r2SCAN+rVV10 shifted to the HSE06 gap run on At4Li2Zn (I-42m) finished: ordinary refractive index at 589 nm = 2.18, n (E ∥ c, λ = 589 nm) = 2.17
r2SCAN shifted to the HSE06 gap run on KO5PaV (C2/c) finished: n(589 nm) at 11° from c = 2.03, index of refraction at 13° to the a-axis for a wavelength of 589 nm = 2.25, n (E ∥ b, λ = 589 nm) = 2.36
r2SCAN shifted to the HSE06 gap run on Li2MgPdO4 (P2/m) finished: index of refraction at 40° to the a-axis for a wavelength of 589 nm = 2.28, n (E ∥ b, λ = 589 nm) = 2.46, n(589 nm) at 21° from c = 2.52
r2SCAN shifted to the HSE06 gap + SOC run on F7Fr3Pb2 (I4/mmm) finished: ordinary refractive index at 589 nm = 1.76, n (E ∥ c, λ = 589 nm) = 1.75
r2SCAN+rVV10 shifted to the HSE06 gap run on vanadium disulfide (R3m) finished: ordinary refractive index at 589 nm = 3.79, n (E ∥ c, λ = 589 nm) = 3.23
r2SCAN+rVV10 shifted to the HSE06 gap run on AsBiSe3 (P21/m) finished: index of refraction at 7° to the a-axis for a wavelength of 589 nm = 3.84, n (E ∥ b, λ = 589 nm) = 4.33, refractive index at 589 nm nearly normal to the ab plane = 4.99
r2SCAN shifted to the HSE06 gap run on SrTi(AsO4)2 (P-3) finished: ordinary refractive index at 589 nm = 1.91, n (E ∥ c, λ = 589 nm) = 1.93
r2SCAN shifted to the HSE06 gap run on Ag2BaO7Pa2 (Immm) finished: refractive index along the a axis at 589 nm = 2.10, n (E ∥ b, λ = 589 nm) = 2.15, n (E ∥ c, λ = 589 nm) = 2.18
r2SCAN+rVV10 shifted to the HSE06 gap run on C4H3Cl2NS (P21/c) finished: index of refraction at 25° to the a-axis for a wavelength of 589 nm = 1.63, n (E ∥ b, λ = 589 nm) = 1.92, n(589 nm) at 29° from c = 2.06
r2SCAN shifted to the HSE06 gap run on FLaS2Sr (P4/nmm) finished: ordinary refractive index at 589 nm = 2.22, n (E ∥ c, λ = 589 nm) = 2.36
r2SCAN+rVV10 shifted to the HSE06 gap run on C10H14CuO4 (P21/c) finished: n(589 nm) at 8° from c = 1.63, n (E ∥ b, λ = 589 nm) = 1.74, n (λ = 589 nm, E nearly ⊥ bc) = 1.85
r2SCAN+U+rVV10 shifted to the HSE06 gap run on Cl6RbW (C2/c) finished: n(589 nm) at 4° from c = 2.36, n (E ∥ b, λ = 589 nm) = 2.39, n (λ = 589 nm, E nearly ⊥ bc) = 2.51
r2SCAN shifted to the HSE06 gap run on Na2O6TeTh (R-3) finished: ordinary refractive index at 589 nm = 1.85, n (E ∥ c, λ = 589 nm) = 1.84
r2SCAN+rVV10 shifted to the HSE06 gap run on GeNa3Te3 (P21/c) finished: n(589 nm) at 4° from c = 2.84, n (E ∥ b, λ = 589 nm) = 2.96, n (λ = 589 nm, E nearly ⊥ bc) = 3.20
r2SCAN+rVV10 shifted to the HSE06 gap run on C10H18O4Sn2 (P-1) finished: index of refraction at 46° to the a-axis for a wavelength of 589 nm = 1.63, n(589 nm) at 41° from c = 1.79, n (λ = 589 nm, E at 34° to b) = 1.81
r2SCAN+rVV10 shifted to the HSE06 gap run on calcium antimonide (P-3m1) finished: ordinary refractive index at 589 nm = 3.63, n (E ∥ c, λ = 589 nm) = 3.73
r2SCAN shifted to the HSE06 gap run on CaF8HfLi2 (I-4) finished: ordinary refractive index at 589 nm = 1.49, n (E ∥ c, λ = 589 nm) = 1.50
r2SCAN+rVV10 shifted to the HSE06 gap run on GaSe2Te (Pm) finished: index of refraction at 4° to the a-axis for a wavelength of 589 nm = 3.67, n (E ∥ b, λ = 589 nm) = 3.91, refractive index at 589 nm nearly normal to the ab plane = 4.21
r2SCAN+rVV10 shifted to the HSE06 gap run on CsNpTe2 (R-3m) finished: ordinary refractive index at 589 nm = 3.22, n (E ∥ c, λ = 589 nm) = 2.54
r2SCAN+rVV10 shifted to the HSE06 gap run on CdCl6Np (C2/m) finished: n (E ∥ b, λ = 589 nm) = 1.84, index of refraction at 52° to the a-axis for a wavelength of 589 nm = 1.89, n(589 nm) at 34° from c = 1.90
r2SCAN+rVV10 shifted to the HSE06 gap run on C12H14N2NiO8 (P-1) finished: n (λ = 589 nm, E nearly ⊥ bc) = 1.52, n (λ = 589 nm, E at 44° to b) = 1.84, n(589 nm) at 34° from c = 2.03
r2SCAN shifted to the HSE06 gap run on O7VY3 (C2221) finished: refractive index along the a axis at 589 nm = 2.30, n (E ∥ b, λ = 589 nm) = 2.36, n (E ∥ c, λ = 589 nm) = 2.32
r2SCAN+U shifted to the HSE06 gap run on gadolinium iron borate (P3121) finished: ordinary refractive index at 589 nm = 2.02, n (E ∥ c, λ = 589 nm) = 1.93
r2SCAN shifted to the HSE06 gap run on Au5F21Ho2 (P-1) finished: n (λ = 589 nm, E at 41° to b) = 1.64, n (λ = 589 nm, E at 51° to b) = 1.72, index of refraction at 37° to the a-axis for a wavelength of 589 nm = 1.72
r2SCAN+rVV10 shifted to the HSE06 gap run on TlZn2NpBr8 (R-3) finished: ordinary refractive index at 589 nm = 1.92, n (E ∥ c, λ = 589 nm) = 1.94
r2SCAN+rVV10 shifted to the HSE06 gap run on SrLaAuSe2S (Cmcm) finished: refractive index along the a axis at 589 nm = 3.04, n (E ∥ b, λ = 589 nm) = 2.98, n (E ∥ c, λ = 589 nm) = 2.94
r2SCAN+rVV10 shifted to the HSE06 gap run on Bi2CsNaPd (Cmcm) finished: refractive index along the a axis at 589 nm = 3.49, n (E ∥ b, λ = 589 nm) = 2.09, n (E ∥ c, λ = 589 nm) = 3.34
r2SCAN+rVV10 shifted to the HSE06 gap run on DyPr2Te6Tl3 (C2/m) finished: n (E ∥ b, λ = 589 nm) = 3.59, index of refraction at 19° to the a-axis for a wavelength of 589 nm = 3.59, n(589 nm) at 37° from c = 3.61
r2SCAN+rVV10 shifted to the HSE06 gap run on ClDyI2 (C2/m) finished: n(589 nm) at 46° from c = 1.98, n (E ∥ b, λ = 589 nm) = 2.00, index of refraction at 27° to the a-axis for a wavelength of 589 nm = 2.09
r2SCAN+rVV10 shifted to the HSE06 gap run on Bi2GaK2Li (Ibam) finished: refractive index along the a axis at 589 nm = 3.69, n (E ∥ b, λ = 589 nm) = 3.56, n (E ∥ c, λ = 589 nm) = 4.46
r2SCAN+U shifted to the HSE06 gap run on CaCoF6Zn (P-31c) finished: ordinary refractive index at 589 nm = 1.50, n (E ∥ c, λ = 589 nm) = 1.48
r2SCAN shifted to the HSE06 gap run on Ba4Cu2O7 (P21/c) finished: n (λ = 589 nm, E nearly ⊥ bc) = 2.87, n(589 nm) at 3° from c = 2.89, n (E ∥ b, λ = 589 nm) = 2.99